Simulation summary

## Ca₂CdAsSb (No. 36), (100) slab, 6.6-Å-thick slab
HSE06 hybrid DFT results
valence band maximum below the vacuum level: 4.35 eV

## ZrPbO₄ (No. 109), (110) slab, 4.9-Å-thick slab
TASK results
valence band maximum below the vacuum level: 7.92 eV

## In4PAs3 (Pmn21), (110) surface, 8.3 Å film
r2SCAN meta-GGA results
valence band maximum below the vacuum level: 5.08 eV

## BaYCuSe₃ (No. 11), (010) slab, 8.2-Å-thick slab
HSE06 hybrid DFT results
valence band maximum below the vacuum level: 5.31 eV